Computed values

formula, space group, case, method, remark, result
intermetallic LaPb, #141, "(001) surface plane, slab thickness = 16.6 Å", DFT-LDA, doubtful: it includes the strain energy of another functional's geometry, specific surface energy 0.69 J/m2
AmOCl, #129, -, HISS, -, highest spin moment of any atom 5.397 μB